Calculated properties

Q: What does r²SCAN give for the (110) face of Ca6NbO8 (Fm-3m, No. 225)?
A: The surface energy is 0.92 J/m².

Task: estimate the the relaxation of a second structure type (r2SCAN) result for LiZrGe (P4/nmm, No. 129).
Answer: calculated change of the functional's gap to the half-Heusler form 0.00 eV and change of volume to the half-Heusler form 13.9 %

Task: estimate the r²SCAN result for Mn3Co4Ge6 (Cmm2, No. 35).
Answer: formation energy -0.08 eV per atom

Task: estimate the r²SCAN result for PbMg2Cl6 (P-31m, No. 162).
Answer: bulk modulus 39 GPa

Q: What does r²SCAN give for Ca3Pd7C2 (R-3m, No. 166)?
A: The magnetic moment is 0.00 μB per atom.

Task: estimate the r²SCAN result for Sr2Ga2O5 (Ima2).
Answer: bulk modulus 133 GPa

Task: estimate the HSE result for Tm4Si2O7S3 (I41/amd, No. 141) (remark: 4f levels left out).
Answer: calculated least direct gap 3.66 eV

Q: What does AMSET (on r2SCAN's bands) give for Zn2Sn2SbP3 (C2)?
A: The mobility of electrons in the cell is 3995.9 cm²/(V s) and the mobility of holes in the cell is 599.5 cm²/(V s).

Task: estimate the r²SCAN result for ScNbSi (P4/nmm, No. 129).
Answer: volume 18.6 Å³ per atom

Q: What does r²SCAN give for Mg8PdPt2 (Immm, No. 71)?
A: The volume is 18.2 Å³ per atom.

Task: estimate the PBEsol+DMFT at 600 K, paramagnetic result for YNi4O8 (R-3m, No. 166) (double counting: following, bands: pbesol, kelvin: 600).
Answer: paramagnet's gap by DMFT 0.0 eV, lasting local moment by DMFT 1.83 μB and instantaneous local moment by DMFT 1.877 μB

Q: What does r²SCAN give for Ti5Te4 (I4/m, No. 87)?
A: The density is 5.97 g/cm³, the energy above competing phases is -83 meV/atom, the cohesive energy is 4.40 eV/atom and the states at Fermi level is 0.52 per eV per atom.

Q: What does r²SCAN give for silicon phosphide (SiP) (P63/mmc, No. 194)?
A: The bulk modulus is 32 GPa.

Q: What does r²SCAN give for beta-CoGa?
A: The density is 9.17 g/cm³, the energy above competing phases is -14 meV/atom, the cohesive energy is 3.95 eV/atom and the states at Fermi level is 0.31 per eV per atom.

Q: What does r²SCAN give for the (100) surface of Mn3Co4Al (I4/mmm)?
A: The surface energy is 2.38 J/m².

Q: What does r²SCAN give for Ca2Pt2Ge (Fdd2, No. 43)?
A: The bulk modulus is 79 GPa.

Task: estimate the GGA-PBEsol result for FeB-type hafnium monosilicide.
Answer: bulk modulus 160 GPa

Q: What does r²SCAN give for the (11-20) face of magnesium orthotellurate (Mg3TeO6) (R-3, No. 148)?
A: The ionization energy is 5.78 eV.

Task: estimate the r²SCAN result for YIn(AsO4)2 (I-4m2, No. 119).
Answer: formation energy -2.08 eV per atom

Task: estimate the AFQMC on the volume (with the RPA's size correction) result for AgAlSnTe4 (I-4).
Answer: bulk modulus by AFQMC 28.9 GPa, volume by AFQMC 32.99 Å³ per atom and correction by AFQMC to the volume -2.8 %

Task: estimate the r2SCAN, harmonic result for Ti8O13 (C2/m, No. 12).
Answer: lowest optical phonon at Γ (negative if imaginary) by r2SCAN 87 cm⁻¹, highest phonon at Γ without the LO shift by r2SCAN 632 cm⁻¹, lowest phonon among the waves that double the cell (negative if imaginary) by r2SCAN 52 cm⁻¹, most imaginary phonon (negative, or 0 if there is none) by r2SCAN 0 cm⁻¹, top of the phonon spectrum by r2SCAN 672 cm⁻¹ and mean phonon frequency by r2SCAN 370 cm⁻¹

Q: What does vdW-DF-cx give for InSb2Se3 (P-3m1, No. 164)?
A: The density is 6.19 g/cm³, the energy above competing phases is 9 meV/atom and the states at Fermi level is 0.05 per eV per atom.

Q: What does PBEsol+DMFT at 600 K with a fixed double counting give for Co21Sn2B6 (Fm-3m, No. 225)?
A: The magnetic ions' share of the states at the poorer edge of the gap by DMFT, taken as 0 if there is no gap or a wide band sets it is 0.00 % and the mean lasting moment of the Co atoms by DMFT is 0.43 μB.

Task: estimate the r²SCAN result for Mn3FeS6 (R-3).
Answer: shear modulus 37 GPa and Young's modulus 90 GPa

Task: estimate the AFQMC on cohesion (with the RPA's size correction) result for Li2BaTe2 (P-3m1, No. 164).
Answer: cohesive energy by AFQMC 3.53 eV per atom and share of the cohesive energy that comes from correlation 30 %

Q: What does r²SCAN give for RhPdSb (P4/nmm, No. 129)?
A: The volume is 17.6 Å³ per atom.

Task: estimate the r²SCAN result for the (131) face of Hf2Co7 (Fmmm, No. 69).
Answer: surface energy 2.48 J/m²

Task: estimate the DFT (HSE06) result for Bi2NiO6 (P42/mnm, No. 136) (start: HSE06).
Answer: band gap of the HSE06 run from which G0W0 starts 0.63 eV

Task: estimate the AMSET (on r2SCAN's bands) result for CuAlGeSe4 (I-4, No. 82).
Answer: mobility of electrons in the cell 117.7 cm²/(V s) and mobility of holes in the cell 50.6 cm²/(V s)

Task: estimate the AFQMC on cohesion (with the RPA's size correction) result for CaCd3O4 (Cmmm, No. 65).
Answer: cohesive energy by AFQMC 3.80 eV per atom and share of the cohesive energy that comes from correlation 46 %

Task: estimate the r²SCAN result for Ni5O6 (C2/m, No. 12).
Answer: formation energy -1.10 eV per atom

Task: estimate the r2SCANh result for Si2BP (I-42d, No. 122).
Answer: calculated least direct gap 1.00 eV, density 2.69 g/cm³ and energy above competing phases 40 meV/atom